First-principles data

compound  case  theory  adsorbate-induced VL shift vs. the surface before adsorption [eV]
hydroxylated (-111) surface of monoclinic HfO2 with 2.3 terminal and 2.3 bridging OH groups per nm²  intact adsorbed SiH3(NEt2), coverage 0.76 per nm²  r²SCAN on r²SCAN+rVV10 geometries  -0.25